Relaxed structures from a DFT study of Fe on Al's site at the Al core of the 90° Shockley partial in AlAs (F-43m)

They can include metastable forms and reference structures, such as a clean host or a free molecule. Learned potentials proposed many of the starting structures, and made any amorphous part.

The defect in the dipole's cell (Al287As288Fe, charge +3, net moment 4 μB), relaxed in r2SCAN:
576
Lattice="19.6482 -19.728 0.0167 22.0094 19.728 -0.0284 0 0 16.0645" pbc="T T T"
As 15.685 -13.562 0.011
Al 18.01 -12.738 0.011
As 10.99 -10.282 0.026
As 17.98 -10.274 0.01
Al 20.302 -9.454 0.007
As 20.34 -6.99 0.007
As 27.229 -6.987 0.006
Al 22.66 -6.162 0.004
Al 29.54 -6.204 0.027
Al 8.633 -6.136 0.019
As 36.289 -3.794 -0.006
As 8.571 -3.656 0.023
As 22.788 -3.697 0
As 29.607 -3.739 0.021
Al 3.845 -2.868 0.011
As 3.554 -0.408 0.012
Al 14.37 0.642 0.016
As 35.484 2.828 0.009
As 7.641 2.893 0.006
As 21.174 2.874 -0.007
As 14.302 3.025 -0.008
Al 23.515 3.716 -0.007
Al 37.81 3.704 -0.016
Al 16.661 3.752 0.002
As 30.65 6.108 0.041
As 16.727 6.188 0.01
As 23.629 6.173 0
Al 12.162 7.018 -0.004
Al 19.041 6.997 0.003
Al 25.964 6.988 0.006
Al 32.99 6.955 0.006
As 12.16 9.445 0.002
As 19.063 9.448 0.009
As 26.004 9.455 0.002
Al 14.465 10.234 0.035
Al 21.369 10.282 -0.001
Al 28.333 10.275 0.014
As 21.335 12.744 -0.007
As 28.319 12.751 -0.002
Al 16.73 13.489 0
Al 23.644 13.569 -0.01
As 23.542 16.032 -0.025
Al 18.898 16.83 -0.024
Al 8.121 0.463 0.063
Al 30.635 3.627 0.101
As 14.437 12.675 0.079
Al 31.927 -3.014 0.234
As 32.485 -0.608 0.747
As 34.79 -0.617 1.748
As 12.257 -3.636 1.919
As 28.843 -0.47 1.944
Al 24.354 0.43 1.933
As 16.996 -16.846 2.008
Al 19.307 -16.016 2.009
As 19.182 -13.56 2.014
As 26.064 -13.507 1.997
Al 14.481 -12.772 2.021
Al 21.489 -12.735 2.011
As 14.477 -10.287 2.016
As 21.454 -10.277 2.012
As 28.334 -10.243 2.007
Al 16.813 -9.458 2.019
Al 30.653 -9.501 2.019
Al 9.825 -9.43 2.037
Al 23.758 -9.447 2.011
As 30.646 -7.074 2.02
As 16.854 -6.982 2.021
As 23.789 -6.99 2.01
As 9.839 -6.933 2.028
Al 19.194 -6.168 2.014
Al 26.095 -6.174 2.009
Al 12.19 -6.126 1.977
As 5.057 -3.67 2.029
As 19.321 -3.701 2.015
As 26.192 -3.714 2.003
Al 35.158 -3.047 2.019
Al 14.669 -2.884 1.984
Al 21.666 -2.865 2.003
Al 28.501 -2.928 2.019
As 15.097 -0.426 2.033
As 21.991 -0.412 1.981
Al 4.682 0.438 2.031
Al 17.468 0.425 2.005
Al 39.354 0.432 1.954
Al 10.98 0.662 2.015
As 4.237 2.873 2
As 17.732 2.872 2.007
As 24.68 2.877 1.991
As 10.912 3.052 2.011
Al 34.204 3.577 2.021
Al 20.059 3.709 2.004
Al 27.053 3.678 2.002
Al 6.478 3.784 1.984
As 27.135 6.146 2.009
As 34.152 6.073 2.004
As 13.283 6.223 2.018
As 20.167 6.163 2.011
Al 15.6 6.993 2.026
Al 22.484 7.001 2.009
Al 8.695 7.058 1.982
As 15.611 9.432 2.037
As 29.511 9.436 2.023
As 22.523 9.462 2.008
Al 17.912 10.256 2.018
Al 24.843 10.287 2.008
As 17.876 12.708 2.017
As 24.822 12.755 2.001
Al 20.167 13.549 2.002
Al 27.143 13.586 2.007
As 20.056 16.009 1.985
Al 22.344 16.85 1.979
As 22.042 19.308 1.952
Al 32.939 -6.297 2.128
Al 7.38 -2.807 2.054
As 7.092 -0.34 2.128
Al 13.234 3.796 2.054
Al 29.483 6.949 2.051
As 31.767 2.78 2.156
As 32.897 -3.864 2.271
Al 31.078 0.412 2.478
As 11.853 -0.486 3.921
As 38.147 -0.421 3.909
Al 27.689 0.417 3.899
Al 35.759 0.416 3.882
As 20.45 -16.855 4.019
Al 22.74 -16.016 4.026
As 15.684 -13.57 4.024
As 22.631 -13.564 4.022
Al 18.01 -12.744 4.022
Al 24.918 -12.726 4.023
As 10.992 -10.293 4.037
As 17.982 -10.279 4.022
As 24.884 -10.28 4.021
Al 20.303 -9.458 4.021
Al 27.179 -9.469 4.018
Al 13.319 -9.432 4.024
As 20.341 -6.994 4.019
As 27.183 -7.036 4.019
As 13.343 -6.939 4.014
Al 29.501 -6.327 4.027
Al 22.659 -6.164 4.017
Al 8.679 -6.054 4.04
Al 15.696 -6.139 4.027
As 29.492 -3.911 4.01
As 36.297 -3.768 4.048
As 15.793 -3.657 4.035
As 22.779 -3.703 4.012
As 8.701 -3.527 4.045
Al 3.804 -2.877 4.021
Al 11.161 -2.873 3.984
Al 18.18 -2.867 4.021
Al 25.098 -2.875 4.007
As 3.477 -0.421 3.985
As 25.379 -0.419 3.978
Al 1.146 0.423 3.981
Al 20.874 0.424 4.008
As 28.205 2.838 4.033
As 14.334 2.892 4.017
As 21.186 2.873 4.008
As 35.465 2.856 4.007
As 7.545 3.037 4.018
Al 16.643 3.714 4.028
Al 23.525 3.709 4.001
Al 37.809 3.696 3.984
As 16.722 6.161 4.029
As 23.639 6.171 4.011
As 9.843 6.307 3.993
Al 32.991 6.942 4.02
Al 12.155 7.044 4.025
Al 19.032 6.984 4.021
Al 25.973 6.993 4.014
As 19.057 9.435 4.021
As 12.155 9.471 4.022
As 26.019 9.466 4.013
Al 21.361 10.272 4.016
Al 28.351 10.3 4.023
As 21.324 12.731 4.009
As 28.358 12.79 4.011
Al 16.732 13.505 4.033
Al 23.63 13.556 4.005
As 23.513 16.016 3.99
Al 18.896 16.852 3.983
As 18.502 -0.414 4.05
Al 14.104 0.455 4.093
Al 9.804 3.893 4.05
As 30.645 6.101 4.083
Al 14.471 10.223 4.053
As 14.456 12.654 4.094
Al 8.049 0.649 4.234
Al 30.62 3.62 4.152
Al 31.704 -3.038 4.272
As 31.185 -0.621 4.807
Al 10.344 0.639 5.454
As 28.87 -0.616 5.779
As 34.822 -0.48 5.923
Al 39.323 0.42 5.933
As 16.97 -16.856 6.025
Al 19.287 -16.027 6.03
As 19.171 -13.568 6.034
As 26.057 -13.508 6.047
Al 14.518 -12.735 6.036
Al 21.48 -12.743 6.034
As 14.495 -10.262 6.03
As 21.445 -10.285 6.032
As 28.332 -10.235 6.031
Al 23.749 -9.457 6.031
Al 30.648 -9.48 6.048
Al 9.827 -9.435 6.044
Al 16.827 -9.446 6.03
As 16.864 -6.977 6.025
As 23.774 -7.003 6.029
As 9.841 -6.938 6.042
Al 19.201 -6.164 6.027
Al 26.081 -6.203 6.03
Al 12.187 -6.108 6.042
As 26.154 -3.754 6.024
As 5.011 -3.712 6.022
As 19.326 -3.7 6.023
Al 28.465 -3.035 6.008
Al 21.668 -2.866 6.021
Al 35.137 -2.942 6.038
Al 7.316 -2.83 6.029
As 6.766 -0.417 6.048
As 21.981 -0.413 6.021
Al 4.486 0.42 6.037
Al 24.32 0.441 6.002
As 4.207 2.875 6.025
As 17.744 2.865 6.03
As 24.66 2.886 6.019
As 10.971 2.967 5.962
Al 20.063 3.701 6.021
Al 27.021 3.699 6.019
Al 6.457 3.778 6.044
Al 13.255 3.768 6.021
As 13.29 6.205 6.014
As 20.17 6.159 6.025
As 27.124 6.161 6.029
As 34.202 6.152 6.026
Al 15.599 6.992 6.04
Al 22.485 6.991 6.02
Al 8.691 7.063 6.008
As 29.507 9.448 6.037
As 22.518 9.451 6.022
Al 17.916 10.247 6.031
Al 24.837 10.27 6.021
As 17.885 12.694 6.03
As 24.804 12.733 6.012
Al 20.168 13.555 6.015
Al 27.121 13.556 6.012
As 20.051 16.017 5.996
Al 22.339 16.855 5.995
As 22.035 19.315 5.964
As 30.645 -7.048 6.055
Al 32.949 -6.288 6.113
As 12.251 -3.614 6.06
Al 14.657 -2.817 6.068
Al 17.372 0.423 6.081
Al 34.284 3.688 6.051
Al 29.47 6.969 6.067
As 15.613 9.432 6.057
As 32.916 -3.851 6.198
As 14.99 -0.364 6.198
As 31.948 2.832 6.174
Al 32.604 0.455 6.487
As 10.169 -0.432 7.679
As 25.54 -0.413 7.947
Al 27.931 0.422 7.913
Al 35.98 0.395 7.887
As 20.443 -16.858 8.043
Al 22.732 -16.019 8.048
As 15.686 -13.565 8.047
As 22.635 -13.561 8.046
Al 18.01 -12.74 8.044
Al 24.919 -12.698 8.048
As 17.981 -10.275 8.04
As 24.9 -10.25 8.043
Al 20.302 -9.453 8.04
Al 13.323 -9.445 8.044
Al 27.201 -9.431 8.04
As 13.364 -6.963 8.033
As 20.34 -6.99 8.037
As 27.228 -6.983 8.042
Al 8.608 -6.16 8.047
Al 15.713 -6.16 8.04
Al 22.659 -6.16 8.037
As 36.29 -3.791 8.027
As 8.52 -3.696 8.038
As 15.835 -3.693 8.04
As 22.787 -3.695 8.03
Al 3.816 -2.877 8.037
Al 18.199 -2.876 8.039
Al 25.111 -2.859 8.025
Al 10.829 -2.814 7.951
As 38.291 -0.433 7.976
Al 1.124 0.417 8.04
Al 7.902 0.411 8.026
Al 20.863 0.425 8.027
As 35.484 2.827 8.043
As 7.628 2.879 7.999
As 21.179 2.872 8.035
As 28.236 2.859 8.005
As 14.401 3.016 8.027
Al 23.516 3.713 8.03
Al 37.81 3.702 8.02
Al 9.857 3.82 7.955
Al 16.689 3.77 8.035
As 9.847 6.249 7.99
As 16.753 6.206 8.043
As 23.628 6.169 8.034
Al 12.154 7.021 8.015
Al 19.054 7.01 8.035
Al 25.961 6.981 8.039
Al 32.99 6.953 8.037
As 12.156 9.449 8.026
As 25.997 9.444 8.034
As 19.069 9.458 8.041
Al 21.372 10.284 8.03
Al 28.325 10.26 8.045
As 21.329 12.743 8.025
As 28.299 12.728 8.026
Al 16.73 13.491 8.032
Al 23.636 13.562 8.02
As 23.519 16.022 8.006
Al 18.899 16.831 8.011
As 10.991 -10.285 8.056
Al 29.54 -6.203 8.058
As 29.608 -3.739 8.052
As 3.475 -0.423 8.089
As 18.524 -0.427 8.055
Al 30.634 3.626 8.132
As 30.65 6.107 8.072
Al 14.463 10.236 8.064
As 14.437 12.677 8.11
Al 31.928 -3.014 8.265
Al 13.946 0.625 8.267
As 32.488 -0.607 8.778
Al 11.582 0.679 9.303
As 34.791 -0.617 9.781
As 12.231 -3.561 9.928
As 10.977 2.992 9.935
As 16.992 -16.847 10.049
As 26.077 -13.54 10.038
As 21.453 -10.277 10.047
As 28.337 -10.258 10.039
Al 30.651 -9.503 10.046
As 23.788 -6.988 10.045
As 9.843 -6.934 10.049
Al 19.196 -6.172 10.047
Al 26.095 -6.173 10.045
Al 12.181 -6.073 10.005
As 19.328 -3.707 10.047
As 26.193 -3.713 10.035
Al 21.67 -2.865 10.037
Al 14.671 -2.837 10.026
As 28.844 -0.47 9.973
As 22.013 -0.414 10.012
Al 24.366 0.431 9.965
Al 39.35 0.431 10.005
As 4.248 2.869 10.034
As 17.741 2.867 10.047
As 24.684 2.878 10.027
Al 6.508 3.742 9.988
Al 20.057 3.706 10.045
Al 27.056 3.678 10.036
Al 13.235 3.856 9.985
As 27.136 6.146 10.043
As 34.151 6.073 10.037
As 20.169 6.162 10.045
As 13.299 6.273 10.036
Al 8.708 7.038 9.998
Al 15.613 7.015 10.046
Al 22.483 6.998 10.043
As 22.519 9.458 10.041
Al 17.918 10.266 10.049
Al 24.838 10.28 10.04
As 24.811 12.746 10.032
Al 20.169 13.552 10.036
Al 27.13 13.569 10.033
As 20.055 16.011 10.021
Al 22.343 16.849 10.017
As 22.035 19.307 10.025
Al 19.302 -16.016 10.054
As 19.18 -13.56 10.051
Al 14.48 -12.774 10.056
Al 21.486 -12.735 10.051
As 14.477 -10.289 10.054
Al 16.814 -9.463 10.05
Al 9.829 -9.43 10.065
Al 23.757 -9.445 10.05
As 30.645 -7.075 10.052
As 16.859 -6.991 10.051
As 5.03 -3.69 10.051
Al 35.159 -3.047 10.052
Al 7.353 -2.852 10.07
Al 28.502 -2.928 10.05
As 15.13 -0.416 10.137
Al 4.646 0.429 10.082
Al 17.454 0.417 10.084
Al 34.203 3.577 10.054
Al 29.484 6.948 10.084
As 29.513 9.435 10.055
As 15.619 9.45 10.067
As 17.878 12.716 10.051
Al 32.939 -6.297 10.16
As 7.047 -0.389 10.165
As 31.766 2.78 10.188
As 32.897 -3.864 10.303
Al 31.078 0.412 10.508
As 11.352 -0.313 11.667
Al 27.695 0.417 11.931
Al 35.752 0.416 11.918
Al 27.186 -9.479 12.049
As 13.336 -6.92 12.034
As 29.492 -3.913 12.042
As 22.783 -3.703 12.044
Al 25.102 -2.873 12.04
Al 11.093 -2.79 11.974
As 25.388 -0.418 12.011
As 38.137 -0.423 11.951
Al 1.172 0.425 12.043
Al 20.918 0.423 12.046
Al 13.84 0.483 12.022
As 14.275 2.906 11.997
As 21.19 2.874 12.048
As 35.462 2.856 12.042
As 7.649 2.98 12.02
Al 16.605 3.703 12.034
Al 23.528 3.711 12.039
Al 37.805 3.695 12.021
Al 9.903 3.841 11.961
As 23.639 6.172 12.046
As 9.866 6.267 12.003
Al 19.024 6.98 12.048
Al 25.973 6.993 12.048
Al 12.161 7.055 12.039
As 26.016 9.464 12.046
Al 21.361 10.272 12.049
As 21.327 12.732 12.044
As 28.35 12.781 12.039
Al 23.634 13.557 12.039
As 23.523 16.019 12.027
Al 18.895 16.852 12.02
As 20.469 -16.853 12.058
Al 22.762 -16.018 12.059
As 15.683 -13.572 12.058
As 22.639 -13.567 12.058
Al 18.008 -12.745 12.057
Al 24.931 -12.738 12.051
As 10.991 -10.29 12.069
As 17.982 -10.282 12.055
As 24.889 -10.29 12.053
Al 20.302 -9.459 12.054
Al 13.313 -9.419 12.051
As 20.343 -6.997 12.052
As 27.185 -7.043 12.052
Al 29.501 -6.33 12.06
Al 15.7 -6.153 12.054
Al 22.659 -6.163 12.05
Al 8.674 -6.084 12.059
As 36.296 -3.768 12.083
As 15.801 -3.683 12.053
As 8.683 -3.573 12.051
Al 3.82 -2.882 12.057
Al 18.187 -2.878 12.052
As 3.522 -0.423 12.072
As 18.571 -0.431 12.072
Al 8.156 0.602 12.131
As 28.207 2.839 12.067
As 30.646 6.103 12.116
As 16.712 6.155 12.054
Al 32.991 6.945 12.052
As 19.056 9.434 12.053
As 12.154 9.48 12.055
Al 14.473 10.226 12.082
Al 28.347 10.294 12.055
As 14.455 12.656 12.127
Al 16.732 13.506 12.067
Al 30.621 3.621 12.185
Al 31.703 -3.04 12.305
As 31.184 -0.622 12.838
Fe 10.601 0.674 13.684
As 28.871 -0.617 13.812
Al 28.466 -3.036 14.04
As 34.814 -0.482 13.956
As 14.978 -0.408 14.022
Al 17.407 0.424 14.038
Al 24.338 0.442 14.039
Al 39.323 0.422 13.967
As 4.269 2.875 14.047
As 17.709 2.869 14.049
As 10.945 3.016 14.004
Al 20.048 3.703 14.049
Al 13.231 3.8 13.99
As 13.287 6.226 14.046
Al 8.717 7.037 14.023
As 24.818 12.746 14.046
Al 20.171 13.556 14.049
Al 27.14 13.569 14.046
As 20.057 16.018 14.03
Al 22.348 16.855 14.031
As 22.038 19.314 14.002
As 16.976 -16.854 14.057
Al 19.295 -16.025 14.061
As 19.172 -13.567 14.066
As 26.085 -13.536 14.064
Al 14.515 -12.733 14.065
Al 21.481 -12.743 14.064
As 14.492 -10.259 14.055
As 21.446 -10.285 14.064
As 28.342 -10.256 14.058
Al 16.826 -9.452 14.062
Al 23.75 -9.456 14.057
Al 30.651 -9.485 14.084
Al 9.829 -9.431 14.079
As 30.645 -7.052 14.091
As 16.867 -6.985 14.055
As 23.775 -7.003 14.06
As 9.842 -6.933 14.072
Al 32.948 -6.29 14.147
Al 19.203 -6.171 14.059
Al 26.082 -6.205 14.061
Al 12.179 -6.082 14.054
As 26.155 -3.755 14.057
As 5.05 -3.688 14.06
As 19.334 -3.709 14.053
As 12.221 -3.567 14.051
Al 7.379 -2.862 14.053
Al 14.645 -2.876 14.072
Al 21.676 -2.868 14.054
Al 35.134 -2.944 14.071
As 7.061 -0.395 14.091
As 22.009 -0.418 14.059
Al 4.655 0.435 14.06
As 24.666 2.887 14.053
Al 6.53 3.748 14.06
Al 27.026 3.702 14.053
Al 34.281 3.69 14.084
As 20.162 6.159 14.056
As 27.127 6.164 14.063
As 34.199 6.153 14.059
Al 15.601 6.997 14.061
Al 22.482 6.993 14.053
Al 29.472 6.972 14.1
As 15.613 9.434 14.089
As 22.521 9.455 14.055
As 29.509 9.453 14.07
Al 17.917 10.247 14.062
Al 24.842 10.279 14.054
As 17.887 12.694 14.063
As 32.914 -3.853 14.232
As 31.946 2.832 14.207
Al 32.6 0.455 14.521
As 10.589 -0.343 15.941
Al 27.933 0.421 15.948
Al 35.974 0.396 15.916
As 13.36 -6.961 16.043
Al 10.906 -2.829 16.044
As 18.518 -0.428 16.045
As 25.544 -0.415 15.987
As 38.282 -0.435 16.002
Al 1.17 0.422 16.045
Al 20.867 0.425 16.044
As 28.237 2.859 16.038
Al 9.847 3.848 16.019
As 9.853 6.266 16.044
As 20.465 -16.855 16.064
Al 22.757 -16.02 16.068
As 22.644 -13.562 16.068
Al 24.926 -12.699 16.058
As 24.903 -10.252 16.063
Al 13.323 -9.445 16.066
Al 27.205 -9.436 16.063
Al 15.712 -6.17 16.064
As 15.836 -3.698 16.055
Al 18.205 -2.883 16.06
Al 25.112 -2.86 16.058
